Relaxed structures from a DFT study of an As vacancy near the interface of Al2O3 on In0.5Ga0.5As(110)

They can include metastable forms and reference structures, such as a clean host or a free molecule. Learned potentials proposed many of the starting structures, and made any amorphous part.

A periodic cell (Al60As53Ga30H4In24O90, charge +2, net moment 1 μB), relaxed in r2SCAN:
261
Lattice="11.849 0 0 0 12.4576 0 0.4713 -0.3127 30.4117" pbc="T T T"
As 1.662 4.117 0.145
As 1.649 8.215 0.175
As 7.362 8.272 0.188
As 1.644 12.419 0.31
As 7.836 4.158 0.439
Ga 3.111 6.17 0.484
Ga 9.085 1.921 0.649
Ga 8.903 6.476 0.681
Ga 8.931 10.052 0.735
Ga 2.749 10.282 0.811
As 7.737 12.297 0.798
Ga 2.766 2.081 0.861
H 8.541 12.312 2.082
In 0.236 4.101 2.357
In 0.294 8.195 2.422
In 6.136 4.132 2.498
In 6.067 8.18 2.471
In 0.18 12.326 2.492
As 10.504 2.003 2.638
As 4.473 2.086 2.617
As 4.452 6.127 2.582
As 10.459 6.176 2.564
As 4.418 10.225 2.613
As 10.461 10.212 2.64
In 5.856 12.365 2.691
As 7.692 4.042 4.622
As 1.714 4.058 4.584
Ga 9.059 6.124 4.632
As 1.769 8.159 4.607
As 7.656 8.177 4.587
Ga 9.015 10.249 4.65
As 1.753 12.34 4.621
Ga 3.084 1.996 4.681
Ga 9.027 1.955 4.654
Ga 3.146 6.091 4.654
Ga 3.09 10.249 4.695
As 7.629 12.338 4.662
In 0.141 8.154 6.647
As 4.472 1.941 6.745
As 10.397 1.923 6.737
In 0.139 4.005 6.678
In 6.097 4.001 6.708
As 4.491 6.064 6.727
As 10.398 6.08 6.724
In 6.082 8.144 6.682
As 4.493 10.229 6.736
As 10.4 10.238 6.699
In 0.151 12.313 6.684
In 6.071 12.321 6.757
As 1.748 8.128 8.735
Ga 3.086 1.918 8.789
Ga 9.048 1.9 8.816
As 1.722 3.984 8.802
As 7.688 3.968 8.816
Ga 3.105 6.049 8.758
Ga 9.044 6.05 8.794
As 7.691 8.126 8.771
Ga 3.114 10.202 8.776
Ga 9.046 10.207 8.754
As 1.749 12.283 8.778
As 7.687 12.286 8.822
As 4.508 6.016 10.805
In 6.104 8.089 10.845
In 12.011 8.093 10.803
As 4.515 10.167 10.833
As 10.409 10.175 10.818
In 12.008 12.257 10.849
As 4.463 1.882 10.872
As 10.402 1.873 10.932
In 6.084 3.931 10.882
In 12.001 3.943 10.913
As 10.404 6.017 10.894
In 6.064 12.281 10.867
Ga 3.159 5.957 12.833
Ga 8.97 10.197 12.808
Ga 3.111 1.844 12.928
Ga 9.015 5.96 12.94
As 1.786 8.04 12.873
Ga 3.185 10.1 12.886
As 1.828 12.184 12.908
Ga 9.082 1.878 13.036
As 1.774 3.917 13.024
As 7.636 3.914 13.032
As 7.681 8.062 12.956
As 7.651 12.279 12.96
In 11.805 8.087 14.732
As 10.323 10.193 14.819
In 11.983 12.209 14.861
As 4.637 1.844 15.01
As 4.468 5.944 14.956
As 10.389 5.921 15.025
As 4.51 10.089 14.991
As 10.639 1.947 15.091
In 6.105 8.02 15.055
In 6.237 12.149 15.158
In 6.205 3.923 15.252
In 0.435 4.085 15.335
Ga 2.65 6.51 16.483
Ga 2.792 9.783 16.722
Ga 3.435 1.214 16.936
Ga 8.98 10.128 16.864
As 1.761 12.022 16.989
Ga 9.387 1.342 17.105
Ga 9.085 5.942 17.12
As 1.008 8.133 17.052
As 8.096 3.645 17.158
As 7.619 7.955 17.225
As 7.655 12.14 17.36
H 3.529 9.359 18.135
O 3.464 6.617 18.207
O 10.354 10.17 18.281
H 7.285 3.655 18.442
O 11.864 3.278 18.696
O 10.551 0.797 18.832
O 3.506 1.425 18.86
O 9.969 5.659 18.934
O 5.012 4.139 19.09
Al 10.935 11.574 19.213
Al 2.133 0.138 19.336
Al 3.83 8.019 19.325
Al 3.856 5.394 19.376
Al 11.329 4.691 19.478
Al 7.06 8.548 19.645
O 5.243 9.131 19.559
Al 9.763 9.248 19.713
O 8.062 9.989 19.664
O 0.74 11.285 19.763
Al 11.361 2.06 19.896
Al 4.03 2.767 19.947
O 8.799 7.798 19.904
O 2.778 4.194 20.123
O 6.256 11.658 20.103
O 3.207 11.255 20.17
O 1.211 1.365 20.296
Al 8.951 6.163 20.314
O 2.248 8.407 20.262
O 5.918 2.381 20.429
Al 6.245 4.101 20.393
O 0.657 5.751 20.444
O 4.544 6.69 20.363
Al 4.882 10.653 20.393
O 7.318 5.498 20.51
Al 1.84 10.139 20.504
O 11.303 8.676 20.638
O 10.064 10.914 20.744
Al 6.291 0.76 20.819
O 10.598 3.693 20.802
Al 8.07 11.285 20.79
Al 0.774 7.492 20.912
O 8.04 0.625 21.084
O 6.722 8.044 21.405
Al 1.732 4.666 21.476
Al 5.872 6.459 21.549
O 10.714 1.254 21.602
O 3.548 2.278 21.648
Al 1.884 1.843 21.828
O 5.38 4.642 21.851
O 9.766 6.062 21.931
Al 11.179 10.07 21.966
O 5.155 0.466 22.074
O 1.196 10.028 22.142
O 4.97 10.233 22.139
Al 9.053 1.51 22.179
Al 10.053 4.319 22.346
O 1.098 3.28 22.449
O 7.756 10.577 22.411
Al 6.472 9.329 22.587
O 8.653 3.204 22.658
O 2.63 5.526 22.696
O 0.552 7.158 22.703
Al 11.466 0.51 23.022
O 1.419 0.567 22.973
Al 4.781 2.031 23.014
Al 10.615 7.259 23.041
O 5.148 6.714 23.122
O 10.408 8.986 23.153
Al 4.34 5.121 23.348
O 11.044 11.334 23.294
Al 4.718 11.659 23.263
O 8.94 0.534 23.671
O 11.1 4.478 23.738
Al 1.95 9.733 23.722
O 2.872 8.251 23.832
O 6.393 1.999 23.9
Al 1.958 6.69 23.92
O 4.251 3.493 24.027
Al 7.942 11.5 23.98
O 4.046 0.804 24.174
Al 7.52 3.332 24.15
O 6.142 8.793 24.205
O 3.194 10.951 24.152
O 6.226 11.747 24.178
O 11.161 1.66 24.321
Al 0.439 3.089 24.293
Al 4.517 7.739 24.404
Al 2.309 0.647 24.518
Al 10.701 10.126 24.597
O 6.832 4.797 24.663
O 10.127 6.818 24.658
O 2.038 2.335 24.93
O 3.607 6.093 24.903
O 0.676 9.752 24.907
O 8.856 10.365 24.956
Al 9.5 1.361 25.204
Al 5.949 0.692 25.305
Al 11.225 5.42 25.29
O 8.784 2.987 25.356
O 0.906 6.465 25.394
Al 3.68 2.872 25.576
O 7.705 0.498 25.929
O 12.074 3.912 25.864
Al 6.54 8.567 25.926
Al 3.31 11.103 25.991
O 2.041 -0.121 26.062
O 7.511 7.067 26.078
O 4.8 8.255 26.13
Al 9.258 7.103 26.191
O 4.991 1.88 26.347
Al 6.824 5.375 26.301
O 4.925 11.562 26.302
O 10.759 10.378 26.373
Al 3.769 5.684 26.647
O 2.976 4.062 26.734
O 10.184 5.713 26.778
O 2.504 9.783 26.829
Al 0.636 10.009 26.775
Al 8.973 10.169 26.788
O 10.083 1.477 26.855
O 7.123 9.892 26.927
O 5.355 5.522 27.102
Al 8.974 3.123 27.154
Al 1.171 6.884 27.156
Al 1.309 3.732 27.264
O 9.429 8.443 27.31
O 2.888 7.034 27.432
O 7.721 4.38 27.49
Al 3.719 8.637 27.526
O 12.133 8.34 27.588
Al 7.915 0.402 27.706
Al 5.747 10.812 27.696
O 0.935 2.033 27.815
Al 1.748 0.378 27.851
O 0.734 5.333 27.957
O 0.482 11.518 27.966
O 9.069 11.533 27.982
Al 4.949 1.292 28.101
Al 11.074 1.909 28.23
O 8.027 2.051 28.248
O 6.276 -0.043 28.289
O 3.388 0.614 28.265
O 10.395 3.561 28.309
Al 10.849 5.264 28.366
O 4.721 9.664 28.481
Al 10.655 8.309 28.638
Al 10.712 11.534 28.801
Al 6.95 3.381 28.864
O 5.422 2.648 29.042
O 10.512 6.659 29.367
O 10.691 0.769 29.502
O 10.577 9.867 29.505
H 4.661 5.866 29.758

A periodic cell (Al60As53Ga30H4In24O90, charge +1), relaxed in r2SCAN:
261
Lattice="11.849 0 0 0 12.4576 0 0.4713 -0.3127 30.4117" pbc="T T T"
As 1.684 4.116 0.144
As 1.668 8.208 0.18
As 7.37 8.263 0.213
As 1.663 12.42 0.299
As 7.829 4.142 0.438
Ga 3.138 6.169 0.492
Ga 9.086 1.908 0.657
Ga 8.905 6.46 0.696
Ga 8.944 10.039 0.754
Ga 2.768 10.28 0.801
As 7.743 12.283 0.806
Ga 2.796 2.083 0.855
H 8.555 12.302 2.085
In 0.27 4.101 2.365
In 0.319 8.19 2.435
In 6.159 4.134 2.527
In 6.09 8.182 2.504
In 0.213 12.331 2.495
As 10.528 2.005 2.628
As 4.496 2.087 2.62
As 4.476 6.13 2.594
As 10.48 6.17 2.567
As 4.439 10.229 2.602
As 10.492 10.215 2.641
In 5.88 12.366 2.717
As 1.744 4.068 4.596
As 7.73 4.052 4.638
As 1.795 8.166 4.621
As 7.7 8.186 4.603
As 1.786 12.351 4.622
Ga 3.119 2.007 4.695
Ga 9.069 1.966 4.661
Ga 3.178 6.101 4.672
Ga 9.101 6.132 4.657
Ga 3.121 10.256 4.688
Ga 9.059 10.261 4.664
As 7.669 12.348 4.671
As 10.443 1.943 6.735
As 4.521 1.96 6.748
In 0.191 4.023 6.71
In 6.143 4.023 6.737
As 4.532 6.084 6.738
In 0.19 8.169 6.687
In 6.131 8.158 6.706
As 4.541 10.244 6.71
As 10.449 10.256 6.708
In 0.202 12.335 6.705
As 10.444 6.096 6.751
In 6.118 12.339 6.776
Ga 3.165 1.948 8.818
Ga 9.104 1.934 8.825
As 1.783 4.003 8.821
As 7.736 4 8.84
Ga 3.158 6.069 8.781
Ga 9.1 6.074 8.842
As 7.744 8.148 8.791
As 1.8 8.152 8.771
Ga 3.178 10.223 8.757
Ga 9.097 10.237 8.77
As 1.818 12.311 8.78
As 7.74 12.317 8.83
As 4.542 6.035 10.839
As 4.592 10.192 10.785
As 10.473 10.219 10.817
As 4.541 1.919 10.9
As 10.477 1.93 10.907
In 6.165 3.981 10.942
As 10.489 6.038 10.937
In 0.215 8.131 10.858
In 6.165 8.085 10.877
In 0.225 12.306 10.855
In 6.136 12.313 10.896
In 0.258 3.979 10.967
Ga 3.212 10.196 12.797
Ga 9.031 10.201 12.806
Ga 3.152 5.996 12.859
As 1.844 8.112 12.92
As 1.858 12.267 12.914
As 7.752 -0.127 12.961
Ga 3.203 1.942 12.979
Ga 9.139 1.93 12.997
As 7.811 8.041 12.955
As 1.78 3.959 13.12
As 7.744 3.995 13.088
Ga 9.256 5.973 13.098
As 10.348 10.105 14.833
As 4.679 10.258 14.755
In 11.915 12.173 14.815
As 4.561 6.022 14.93
As 10.618 1.942 15.046
In 6.174 8.121 14.983
In 12.044 8.155 14.962
In 6.275 -0.142 15.121
As 4.546 1.872 15.116
In 6.19 3.871 15.236
As 10.778 5.845 15.237
In 0.743 3.699 15.662
Ga 3.053 7.034 16.475
Ga 3.262 10.5 16.682
Ga 2.732 2.002 16.817
Ga 8.94 10.118 16.829
As 1.653 -0.146 16.874
Ga 9.365 1.33 17.059
As 8.101 3.644 17.145
Ga 9.16 5.917 17.097
As 1.563 8.72 17.132
As 7.626 7.921 17.186
As 7.642 12.138 17.342
H 4.267 10.7 17.883
O 3.472 6.613 18.279
O 10.289 10.117 18.263
H 7.319 3.699 18.452
O 11.786 3.253 18.708
O 10.482 0.774 18.822
O 3.323 1.529 18.818
O 9.936 5.651 18.969
O 4.966 4.108 19.106
Al 2.079 0.19 19.24
Al 10.872 11.544 19.154
Al 3.794 5.324 19.388
Al 11.272 4.66 19.509
Al 3.744 7.884 19.527
O 5.07 9.044 19.503
Al 6.986 8.486 19.593
O 7.967 9.941 19.629
Al 9.683 9.214 19.69
O 0.669 11.266 19.686
Al 11.288 2.017 19.895
Al 3.958 2.725 19.935
O 8.723 7.766 19.928
O 2.705 4.16 20.135
O 6.18 11.613 20.063
O 3.108 11.276 20.153
O 1.112 1.322 20.309
Al 8.892 6.132 20.324
O 2.196 8.387 20.339
Al 4.772 10.632 20.268
O 5.854 2.332 20.404
Al 6.196 4.044 20.4
O 7.259 5.459 20.532
O 0.605 5.729 20.464
O 4.436 6.564 20.49
Al 1.754 10.151 20.463
O 11.233 8.637 20.626
O 9.983 10.875 20.708
Al 7.993 11.246 20.743
Al 6.218 0.713 20.781
O 10.538 3.667 20.824
Al 0.702 7.469 20.941
O 7.963 0.579 21.07
O 6.604 8.006 21.355
Al 1.674 4.63 21.492
O 10.628 1.224 21.601
Al 5.847 6.38 21.583
O 3.484 2.253 21.654
Al 1.82 1.806 21.815
O 5.365 4.558 21.896
O 9.693 6.03 21.95
Al 11.098 10.048 21.937
O 5.102 0.447 22.058
O 1.113 10.024 22.112
O 4.888 10.216 22.053
Al 8.968 1.468 22.168
Al 9.98 4.284 22.36
O 7.683 10.529 22.37
O 1.039 3.244 22.462
Al 6.373 9.308 22.526
O 8.579 3.166 22.657
O 2.575 5.487 22.712
O 0.487 7.13 22.722
O 1.35 0.54 22.974
Al 11.397 0.485 23.01
Al 4.723 2.002 23.004
Al 10.547 7.232 23.044
O 10.343 8.958 23.137
O 5.128 6.65 23.157
Al 4.657 11.622 23.212
O 10.964 11.308 23.271
Al 4.287 5.074 23.36
O 8.861 0.493 23.661
O 11.031 4.445 23.747
Al 1.889 9.703 23.681
O 2.816 8.217 23.803
O 6.329 1.962 23.902
Al 1.903 6.657 23.926
Al 7.877 11.443 23.934
O 4.189 3.454 24.041
Al 7.452 3.296 24.149
O 3.149 10.903 24.12
O 6.164 11.705 24.148
O 3.986 0.765 24.16
O 6.066 8.783 24.16
O 11.089 1.624 24.318
Al 12.223 3.051 24.294
Al 4.457 7.707 24.39
Al 2.25 0.622 24.508
Al 10.646 10.098 24.574
O 6.783 4.764 24.672
O 10.075 6.798 24.665
O 1.976 2.301 24.944
O 3.542 6.069 24.907
O 0.624 9.727 24.88
O 8.796 10.329 24.935
Al 9.419 1.316 25.198
Al 5.888 0.647 25.287
Al 11.17 5.392 25.292
O 8.719 2.949 25.353
O 0.851 6.436 25.399
Al 3.623 2.83 25.583
O 7.644 0.468 25.928
O 12.02 3.884 25.863
Al 6.487 8.554 25.881
O 1.991 -0.166 26.043
Al 3.264 11.062 25.954
O 7.456 7.051 26.059
O 4.75 8.235 26.108
Al 9.203 7.081 26.191
O 4.944 1.845 26.34
Al 6.774 5.352 26.303
O 10.708 10.352 26.349
O 4.874 11.531 26.284
Al 3.717 5.653 26.646
O 2.928 4.031 26.736
O 10.023 1.44 26.845
O 10.125 5.687 26.779
O 2.457 9.748 26.805
Al 0.588 9.983 26.751
Al 8.921 10.145 26.77
O 7.071 9.867 26.901
Al 8.919 3.092 27.147
O 5.305 5.507 27.101
Al 1.122 6.857 27.158
Al 1.26 3.702 27.259
O 9.379 8.422 27.307
O 2.84 7.006 27.429
O 7.67 4.354 27.492
Al 3.672 8.61 27.512
O 12.086 8.317 27.576
Al 7.867 0.373 27.702
Al 5.698 10.785 27.677
Al 1.705 0.345 27.835
O 0.888 2.002 27.804
O 0.684 5.303 27.954
O 0.437 11.487 27.951
O 9.022 11.501 27.972
Al 4.908 1.266 28.091
O 3.343 0.598 28.236
Al 11.025 1.876 28.21
O 6.226 -0.076 28.281
O 7.981 2.022 28.25
O 10.35 3.529 28.293
Al 10.798 5.234 28.362
O 4.674 9.638 28.465
Al 10.609 8.288 28.631
Al 10.669 11.508 28.79
Al 6.914 3.353 28.876
O 5.385 2.616 29.044
O 10.483 6.637 29.359
O 10.662 0.74 29.487
O 10.552 9.844 29.497
H 4.691 5.864 29.769

A periodic cell (Al60As53Ga30H4In24O90, net moment 1 μB), relaxed in r2SCAN:
261
Lattice="11.849 0 0 0 12.4576 0 0.4713 -0.3127 30.4117" pbc="T T T"
As 1.851 4.267 0.064
As 1.802 8.3 0.117
As 1.934 0.181 0.163
As 7.446 8.293 0.226
Ga 3.292 6.289 0.446
Ga 3.298 2.366 0.497
As 7.868 4.141 0.458
Ga 2.934 10.405 0.564
Ga 9.152 1.912 0.66
Ga 8.965 6.47 0.683
Ga 9.037 10.034 0.789
As 7.838 12.287 0.822
H 8.664 12.319 2.092
In 0.429 -0.011 2.34
In 0.447 4.172 2.27
In 0.436 8.264 2.364
As 10.683 2.08 2.55
As 10.609 6.221 2.498
In 6.179 8.29 2.509
As 4.527 10.336 2.49
As 4.647 2.185 2.554
In 6.282 4.225 2.581
As 4.598 6.223 2.575
As 10.665 10.327 2.587
In 5.993 -0.01 2.712
As 1.908 -0.007 4.541
As 1.868 4.165 4.527
As 7.815 -0.008 4.638
Ga 3.238 2.107 4.587
Ga 9.23 2.058 4.594
As 7.905 4.159 4.62
Ga 3.293 6.202 4.627
Ga 9.258 6.244 4.597
As 1.909 8.261 4.562
As 7.857 8.304 4.551
Ga 3.235 10.354 4.588
Ga 9.226 10.376 4.617
In 0.348 -0.014 6.646
As 4.655 2.065 6.635
In 0.324 4.136 6.638
In 6.275 8.281 6.643
As 4.665 10.353 6.618
In 6.25 -0.016 6.729
As 10.587 2.048 6.67
In 6.275 4.13 6.677
As 4.677 6.202 6.668
As 10.589 6.218 6.69
In 0.338 8.287 6.654
As 10.596 10.37 6.673
As 1.956 -0.032 8.73
Ga 9.234 2.044 8.744
Ga 3.306 2.058 8.699
As 1.939 4.129 8.725
Ga 3.312 6.203 8.71
As 1.946 8.279 8.739
As 7.877 8.281 8.73
Ga 3.325 10.347 8.685
Ga 9.241 10.357 8.733
As 7.873 -0.031 8.78
As 7.88 4.121 8.757
Ga 9.233 6.206 8.765
As 4.707 10.332 10.735
In 0.373 -0.036 10.83
As 4.7 2.034 10.75
As 10.629 2.043 10.796
In 0.362 4.119 10.825
In 6.305 4.116 10.845
As 4.705 6.19 10.751
As 10.624 6.193 10.841
In 0.372 8.268 10.848
In 6.317 8.253 10.829
As 10.62 10.344 10.787
In 6.296 -0.035 10.867
Ga 3.302 10.331 12.745
Ga 3.326 2.032 12.778
Ga 3.318 6.143 12.763
Ga 9.246 10.346 12.828
As 1.939 -0.063 12.938
As 7.94 0.009 12.921
Ga 9.347 2.056 12.908
As 1.944 4.091 12.911
As 7.942 4.12 12.924
As 1.955 8.241 12.945
As 7.95 8.221 12.911
Ga 9.361 6.159 12.977
As 4.829 10.364 14.644
As 4.74 1.995 14.828
As 4.658 6.138 14.825
In 6.252 8.2 14.908
As 10.526 10.292 14.924
In 0.279 -0.093 15.04
In 6.404 -0.071 15.048
As 10.819 2.166 14.96
In 6.279 4.075 14.951
As 10.791 6.093 15.125
In 0.378 8.329 15.101
In 0.953 4.247 15.404
Ga 2.738 2.242 16.197
Ga 2.786 6.537 16.366
Ga 9.176 1.552 16.635
Ga 3.588 10.583 16.674
Ga 8.975 10.11 16.846
As 8.049 3.814 16.936
As 2.076 0.06 17.002
Ga 9.236 6.038 17.056
As 7.638 7.972 17.107
As 2.038 8.751 17.17
As 7.72 12.231 17.319
H 4.622 10.771 17.842
H 7.169 3.771 18.165
O 3.276 6.173 18.175
O 10.237 9.857 18.292
O 10.626 0.433 18.817
O 10.01 5.721 18.792
O 11.673 3.07 19.239
Al 10.921 11.244 19.152
O 4.968 3.788 19.31
Al 3.538 7.65 19.252
Al 2.356 -0.076 19.449
Al 3.77 5.05 19.379
O 4.994 8.754 19.398
Al 11.053 4.579 19.621
Al 6.952 8.322 19.557
O 0.752 11.007 19.554
O 3.936 0.939 19.689
O 7.894 9.82 19.713
Al 9.591 9.05 19.772
Al 11.377 1.53 19.903
O 8.632 7.564 19.863
O 5.987 11.409 20.146
O 2.64 3.948 20.189
O 3.104 10.86 20.21
Al 3.922 2.596 20.308
O 4.337 6.419 20.333
O 2.063 8.088 20.346
Al 4.73 10.235 20.309
O 1.234 1.025 20.399
Al 8.868 5.902 20.354
Al 1.674 9.842 20.436
O 7.147 5.352 20.531
O 0.463 5.551 20.558
Al 5.601 0.555 20.698
Al 6.152 3.918 20.662
O 11.132 8.462 20.71
O 10.016 10.722 20.706
Al 7.735 11.203 20.748
O 9.741 4.254 20.77
Al 0.575 7.277 21.018
O 7.676 0.503 21.058
O 5.723 2.276 21.095
O 6.554 7.888 21.323
Al 1.566 4.472 21.515
Al 5.669 6.346 21.527
O 10.479 1.271 21.581
Al 1.692 1.696 21.939
O 3.294 2.295 21.981
O 5.23 4.607 21.98
Al 11.043 9.968 21.979
Al 8.719 1.425 22.107
O 1.052 9.916 22.113
O 4.879 9.919 22.108
O 4.755 0.244 22.227
O 9.374 6.205 22.178
O 0.773 3.131 22.423
O 7.61 10.431 22.399
Al 9.603 4.434 22.495
Al 6.414 9.099 22.57
O 8.37 3.116 22.734
O 2.425 5.358 22.767
O 0.359 7.041 22.802
Al 11.189 0.479 23.044
O 1.174 0.484 23.102
Al 4.671 1.913 23.102
O 4.919 6.699 23.088
Al 10.424 7.243 23.144
O 10.282 8.955 23.223
Al 4.645 11.299 23.223
O 10.88 11.277 23.277
Al 4.172 5.058 23.408
O 8.758 0.443 23.629
Al 1.819 9.679 23.701
O 10.816 4.437 23.766
Al 1.79 6.595 23.946
O 2.693 8.171 23.866
Al 7.797 11.379 23.939
O 6.255 1.827 23.993
O 4.231 3.462 24.14
O 3.14 10.846 24.15
Al 7.292 3.223 24.245
O 6.08 8.655 24.221
O 6.075 11.606 24.203
Al 12.017 3.034 24.277
O 10.908 1.601 24.363
Al 4.354 7.679 24.42
O 3.849 0.961 24.523
Al 2.083 0.686 24.613
Al 10.588 10.102 24.617
O 6.734 4.745 24.754
O 10.014 6.831 24.788
O 3.476 6.039 24.93
O 0.571 9.748 24.911
O 1.791 2.365 24.966
O 8.741 10.321 24.982
Al 9.255 1.251 25.225
Al 11.037 5.37 25.325
Al 5.807 0.571 25.355
O 8.566 2.881 25.439
O 0.767 6.351 25.429
Al 3.645 2.657 25.584
O 11.829 3.84 25.865
O 7.598 0.362 25.955
Al 6.413 8.473 25.95
Al 3.192 11.074 25.983
O 1.849 -0.229 26.071
O 4.662 8.241 26.139
O 7.371 6.985 26.192
Al 9.113 7.039 26.288
O 4.815 11.507 26.347
Al 6.678 5.292 26.398
O 10.653 10.318 26.402
O 5.12 1.895 26.48
Al 3.632 5.562 26.65
O 2.897 3.921 26.721
O 9.995 5.611 26.835
O 2.409 9.742 26.848
Al 0.546 9.965 26.779
Al 8.864 10.098 26.806
O 9.865 1.348 26.898
O 7.009 9.801 26.945
Al 1.2 3.612 27.129
Al 8.778 3.031 27.219
O 5.203 5.486 27.174
Al 1.056 6.783 27.169
O 2.77 6.943 27.428
O 9.321 8.391 27.374
O 7.517 4.269 27.61
O 12.047 8.266 27.581
Al 3.58 8.566 27.561
Al 7.842 0.304 27.73
Al 5.648 10.718 27.712
O 0.805 1.965 27.794
Al 1.644 0.314 27.914
O 0.626 5.201 27.924
O 3.307 0.686 28.044
O 8.967 11.425 28.037
O 12.245 11.438 28.008
Al 4.927 1.188 28.117
Al 10.95 1.827 28.182
O 6.198 -0.162 28.338
O 7.837 1.946 28.323
O 10.242 3.457 28.319
Al 10.752 5.149 28.368
O 4.599 9.603 28.531
Al 10.588 8.247 28.649
Al 10.629 11.46 28.811
Al 6.821 3.265 29.021
O 5.292 2.413 29.347
O 10.503 6.581 29.361
O 10.652 0.705 29.488
O 10.577 9.799 29.52
H 4.91 5.981 29.785
